crystal; method; remark; migration energy of the substitutional fluorine–iridium vacancy complex along [310] [eV]; migration energy of the substitutional fluorine–iridium vacancy complex along [1̄30] [eV]; interstitial F migration energy along [310] [eV]; interstitial F migration energy along [1̄30] [eV]
F diffusion along the Ir Σ5(001) twist GB (fcc); GGA-PBEsol; the same calculation in r2SCAN missed its lab check; 1.77; 1.78; 1.43; 1.74